Calculated properties

Crystal; Symmetry; Method; Result; measured
monoclinic Rb2Ag2SiS4; No. 15; r²SCAN+rVV10 shifted to the HSE06 gap; "index of refraction for 589 nm light polarized perpendicular to the bc-plane 2.13; refractive index for 589 nm light polarised parallel to the b-axis 2.19; refractive index n in the crystallographic c direction at λ = 589 nm 2.26"; -
InSn2I5; I4/mcm; r²SCAN+rVV10 shifted to the HSE06 gap; "no(589 nm) 3.29; refractive index n in the crystallographic c direction at λ = 589 nm 3.04"; -
InPaSe3; Cmcm; r²SCAN+rVV10 shifted to the HSE06 gap; "a-axis refractive index at 589 nm 4.06; refractive index for 589 nm light polarised parallel to the b-axis 3.80; refractive index n in the crystallographic c direction at λ = 589 nm 3.98"; -
triclinic GaCr3S5; No. 1; r²SCAN shifted to the HSE06 gap; "refractive index at 60° from [001] at a wavelength of 589 nm 3.55; refractive index at 589 nm for light polarized at 26° to b 3.62; n (λ = 589 nm, E at 29° to a) 3.79"; -
orthorhombic CsRbPdCl4; No. 47; r²SCAN+rVV10 shifted to the HSE06 gap; "a-axis refractive index at 589 nm 1.60; refractive index for 589 nm light polarised parallel to the b-axis 1.79; refractive index n in the crystallographic c direction at λ = 589 nm 1.78"; -
rhombohedral MgRh2SnO6; No. 146; r²SCAN shifted to the HSE06 gap; "no(589 nm) 2.65; refractive index n in the crystallographic c direction at λ = 589 nm 2.72"; -
monoclinic K3PaGe2Se6; No. 12; r²SCAN+rVV10 shifted to the HSE06 gap; "refractive index n for 589 nm light polarised normal to (001) 2.51; refractive index for 589 nm light polarised parallel to the b-axis 3.07; a-axis refractive index at 589 nm 3.07"; -
orthorhombic La2ZrO5; No. 62; r²SCAN shifted to the HSE06 gap; "a-axis refractive index at 589 nm 2.04; refractive index for 589 nm light polarised parallel to the b-axis 2.05; refractive index n in the crystallographic c direction at λ = 589 nm 2.03"; -
rhombohedral Mn2GaCr3Se8; No. 166; r²SCAN shifted to the HSE06 gap; "no(589 nm) 3.77; refractive index n in the crystallographic c direction at λ = 589 nm 3.92"; -
rhombohedral CaSc2TiO6; No. 146; r²SCAN shifted to the HSE06 gap; "no(589 nm) 2.10; refractive index n in the crystallographic c direction at λ = 589 nm 2.04"; -
orthorhombic UCm2N4; No. 55; r²SCAN shifted to the HSE06 gap; "a-axis refractive index at 589 nm 3.17; refractive index for 589 nm light polarised parallel to the b-axis 3.16; refractive index n in the crystallographic c direction at λ = 589 nm 3.10"; -
monoclinic CaV4O8; No. 8; r²SCAN+U shifted to the HSE06 gap; "n (λ = 589 nm, E at 14° to a) 1.94; refractive index for 589 nm light polarised parallel to the b-axis 1.91; refractive index at 28° from [001] at a wavelength of 589 nm 3.10"; -
C7H7N2NdO8; P-1; r²SCAN+rVV10 shifted to the HSE06 gap; "n (λ = 589 nm, E at 44° to a) 1.57; refractive index at 589 nm for light polarized at 56° to b 1.78; refractive index at 48° from [001] at a wavelength of 589 nm 1.87"; -
tetragonal BaCu2O2; No. 141; r²SCAN shifted to the HSE06 gap; "no(589 nm) 2.39; refractive index n in the crystallographic c direction at λ = 589 nm 2.34"; -
monoclinic Ca3Ce2ThAs6; No. 12; r²SCAN+rVV10 shifted to the HSE06 gap; "refractive index for 589 nm light polarised parallel to the b-axis 3.08; n (λ = 589 nm, E at 3° to a) 3.15; refractive index at 589 nm approximately along c* 2.82"; -
AgZnPO4; I-4; r²SCAN shifted to the HSE06 gap; "no(589 nm) 1.69; refractive index n in the crystallographic c direction at λ = 589 nm 1.68"; -
Bi3InO7; C2221; r²SCAN shifted to the HSE06 gap; "a-axis refractive index at 589 nm 1.49; refractive index for 589 nm light polarised parallel to the b-axis 2.58; refractive index n in the crystallographic c direction at λ = 589 nm 2.27"; -
orthorhombic Rb2Au2TeSe; No. 38; r²SCAN+rVV10 shifted to the HSE06 gap; "a-axis refractive index at 589 nm 2.62; refractive index for 589 nm light polarised parallel to the b-axis 2.10; refractive index n in the crystallographic c direction at λ = 589 nm 2.51"; -
monoclinic Ba2CrNpS6; No. 12; r²SCAN shifted to the HSE06 gap; "refractive index at 12° from [001] at a wavelength of 589 nm 2.87; refractive index for 589 nm light polarised parallel to the b-axis 2.90; n (λ = 589 nm, E at 24° to a) 3.07"; -
SrBiO3; R3; r²SCAN shifted to the HSE06 gap; "no(589 nm) 2.30; refractive index n in the crystallographic c direction at λ = 589 nm 2.11"; -
orthorhombic Co2Te3O7(SeO3); No. 62; r²SCAN+U shifted to the HSE06 gap; "a-axis refractive index at 589 nm 2.15; refractive index for 589 nm light polarised parallel to the b-axis 2.22; refractive index n in the crystallographic c direction at λ = 589 nm 2.07"; -
rhombohedral La6AmO12; No. 148; r²SCAN shifted to the HSE06 gap; "no(589 nm) 2.31; refractive index n in the crystallographic c direction at λ = 589 nm 2.18"; -
monoclinic CuRuBr6; No. 12; r²SCAN+rVV10 shifted to the HSE06 gap; "refractive index at 4° from [001] at a wavelength of 589 nm 2.16; refractive index for 589 nm light polarised parallel to the b-axis 2.41; n (λ = 589 nm, E nearly ⊥ bc) 2.61"; -
monoclinic BaGe2F6; No. 15; r²SCAN shifted to the HSE06 gap; "refractive index for 589 nm light polarised parallel to the b-axis 1.62; refractive index at 18° from [001] at a wavelength of 589 nm 1.62; n (λ = 589 nm, E at 55° to a) 1.64"; -
CrVO4-type FePO4; -; r²SCAN+U shifted to the HSE06 gap; "a-axis refractive index at 589 nm 1.89; refractive index for 589 nm light polarised parallel to the b-axis 2.08; refractive index n in the crystallographic c direction at λ = 589 nm 1.95"; "FePO4 (heterosite, Pnma): refractive index 1.86 (at 589 nm, least principal value, natural mineral, may contain Mn); FePO4 (phase not stated): refractive index 1.77 (at 589 nm, greatest principal value)"
orthorhombic BaBiS3; No. 19; r²SCAN+rVV10 shifted to the HSE06 gap; "a-axis refractive index at 589 nm 3.47; refractive index for 589 nm light polarised parallel to the b-axis 2.88; refractive index n in the crystallographic c direction at λ = 589 nm 3.37"; -
orthorhombic ZnC4N6; No. 62; r²SCAN+rVV10 shifted to the HSE06 gap; "a-axis refractive index at 589 nm 1.90; refractive index for 589 nm light polarised parallel to the b-axis 1.87; refractive index n in the crystallographic c direction at λ = 589 nm 1.53"; Zn(N(CN)2)2 (phase not stated): refractive index 1.445 (single crystal, at 589 nm, least principal value), refractive index 1.702 (single crystal, at 589 nm, greatest principal value)
inverse spinel Co2TiO4; No. 74; r²SCAN+U shifted to the HSE06 gap; "a-axis refractive index at 589 nm 2.24; refractive index for 589 nm light polarised parallel to the b-axis 2.33; refractive index n in the crystallographic c direction at λ = 589 nm 2.41"; -
rhombohedral Tl2MgMnO6; No. 146; r²SCAN shifted to the HSE06 gap; "no(589 nm) 2.71; refractive index n in the crystallographic c direction at λ = 589 nm 2.52"; -
monoclinic Rb2K3PuO6; No. 12; r²SCAN shifted to the HSE06 gap; "n (λ = 589 nm, E at 22° to a) 1.91; refractive index for 589 nm light polarised parallel to the b-axis 1.92; refractive index at 44° from [001] at a wavelength of 589 nm 1.94"; -
triclinic Sr3Te4O11; No. 2; r²SCAN shifted to the HSE06 gap; "refractive index at 44° from [001] at a wavelength of 589 nm 1.93; refractive index at 589 nm for light polarized at 38° to b 2.00; n (λ = 589 nm, E at 49° to a) 2.06"; -
rhombohedral MgGe(BO3)2; No. 148; r²SCAN shifted to the HSE06 gap; "no(589 nm) 1.78; refractive index n in the crystallographic c direction at λ = 589 nm 1.70"; -